Compound	Space group	Method	Result
LaFe2AsF4	C2, #5	r2SCAN+U	largest atomic moment 3.19 μB; magnetisation 0.00 T; lead of parallel spins over the best other order -72 meV per magnetic atom
Mn8FeGe	P4/nmm, #129	DFT (r2SCAN)	largest atomic moment 3.70 μB; magnetisation 0.76 T; size of the spin polarisation at Fermi level 1 %; lead of parallel spins over the best other order -166 meV per magnetic atom
YMnNi	Cmcm, #63	DFT (r2SCAN)	largest atomic moment 3.52 μB; magnetisation 0.76 T; size of the spin polarisation at Fermi level 43 %; lead of parallel spins over the best other order 25 meV per magnetic atom
Ca2Os2O7	Fd-3m, #227	hybrid DFT (HSE06)	largest atomic moment 1.31 μB; magnetisation 0.00 T; lead of parallel spins over the best other order -174 meV per magnetic atom
AlVO3	R3c, #161	DFT (PBE)	largest atomic moment 1.52 μB; magnetisation 0.49 T; size of the spin polarisation at Fermi level 100 %; lead of parallel spins over the best other order 29 meV per magnetic atom
Mn2FeAl	P4mm	DFT (r2SCAN)	largest atomic moment 3.44 μB; magnetisation 0.00 T; size of the spin polarisation at Fermi level 0.0 %; lead of parallel spins over the best other order -164 meV per magnetic atom
CoFe3Al2O8	Imm2	r2SCAN+U	largest atomic moment 3.98 μB; magnetisation 0.24 T; lead of parallel spins over the best other order -65 meV per magnetic atom
FeNiAl2Si	P3m1	DFT (r2SCAN)	largest atomic moment 1.34 μB; magnetisation 0.22 T; size of the spin polarisation at Fermi level 29 %; lead of parallel spins over the best other order 38 meV per magnetic atom